[HSE06 on r2SCAN geometries] underdense amorphous InGaZnO4 of density 4.75 g/cm³, O atom (bonded to 1 In, 1 Ga and 2 Zn; 3.35 Å from the defect) at an O vacancy (charge 0; the missing O was bonded to 2 In and 1 Zn; nearest metals In at 1.8 Å, Zn at 2.2 Å, In at 2.5 Å, Ga at 3.3 Å and In at 3.6 Å) (remark: such values missed their lab check; a learned potential made the glass; includes a lasting rearrangement of the glass): ¹⁷O quadrupole coupling constant (C_Q) = 2.17 MHz